Calculated properties

Compound; Space group; System; Theory; Result
Zr2RhGe; P21/m, No. 11; -; r2SCAN+rVV10; E_f -0.86 eV atom⁻¹
L21 ZrPd2Al; -; +3% biaxial strain in the (001) plane, other dimensions held; EAM (force field); "ΔE vs. the undeformed cell 24.29 meV per atom; average in-plane normal stress (+ tensile, − compressive) 6.363 GPa"